Simulation summary

Compound  Symmetry  Functional  ΔE_mix vs. Pnma SrZnO2 and Pnma CaZnO2 [meV/atom]
Sr3CaZn4O8  Pm  r²SCAN  10.10